Calculated properties

* cubic ordered Si0.5Sn0.375Ge0.125 in Pm-3m: PBE B0 70 GPa
* xenotime-type AsO4Sc: PBE B0 141 GPa
* monoclinic Al2As3In2Sb in Pm: PBEsol B0 58 GPa
* Nb6BiSb in Pm-3: SevenNet-0 (machine-learned potential) B0 153 GPa